Simulation summary

[HSE06 hybrid DFT] cerium silver oxide CeAgO (P4/nmm): mean density of states in a window of roughly ±0.2 eV centred on E_F = 0.163 states/eV per atom, electron spin polarization in an energy window around E_F = 42.07 %, maximum atom-resolved spin moment = 0.906 Bohr magnetons
[r2SCAN meta-GGA] MgRuGa intermetallic (Cmcm): mean density of states in a window of roughly ±0.2 eV centred on E_F = 0.413 states/eV per atom, free-carrier plasma energy averaged over all directions = 3.756 eV, mean ρ_0 × λ over crystal directions = 18.27 10⁻¹⁶ Ω m²
[DFT (PBEsol)] barium nickel copper silicide BaNiCuSi (P6_3mc): mean density of states in a window of roughly ±0.2 eV centred on E_F = 0.540 states/eV per atom, modulus of rigidity (Hill average) = 29.72 GPa, Hill-averaged Young's modulus = 78.56 GPa, stiffness matrix element C11 = 161.5 GPa, stiffness matrix element C12 = 60.32 GPa, stiffness matrix element C13 = 30.58 GPa
[HSE06 hybrid DFT] Ca2AgAl7 intermetallic (P4mm): mean density of states in a window of roughly ±0.2 eV centred on E_F = 0.178 states/eV per atom